| Formula | Space group | System | Method | Result |
|---|---|---|---|---|
| ordered GeS₀.₂₅Se₀.₇₅ | Pm, no. 6 | +0.5% strain applied along the [001] axis | rev-vdW-DF2 | m_e* 0.24 m0 |
| CsTlF₃ | Pm-3m, no. 221 | - | PBE+D3(BJ) | enthalpy of formation -2.24 eV per atom |